DFT results

## In4AlGaTe2Se4 [Cm]
HSE06+D3 results
excess enthalpy over a mechanical mixture of Cm In2GaTeSe2 and Cm In2AlTeSe2: 5.762 meV/atom